DFT results

According to DFT (PBEsol), Mg2SSe (space group No. 115) (remark: doubtful) has a reciprocal of the direction-averaged inverse hole effective mass of 0.598 mₑ. At the r2SCAN meta-GGA level, SiGe9 (space group No. 44) shows a reciprocal of the direction-averaged inverse hole effective mass of 0.074 mₑ. At the DFT (PBE) level, Li2SrGeS4 (space group No. 121) ((001) plane strained biaxially by -0.8%) shows a reciprocal of the direction-averaged inverse hole effective mass of 0.770 mₑ. At the DFT (PBE) level, SrCa2F6 (space group P-3m1) shows a reciprocal of the direction-averaged inverse hole effective mass of 2.609 mₑ, a Voigt–Reuss–Hill shear modulus of 35.75 GPa, a Young's modulus (Voigt–Reuss–Hill average) of 91.85 GPa, an elastic constant C11 of 112.9 GPa and an elastic constant C12 of 47.18 GPa.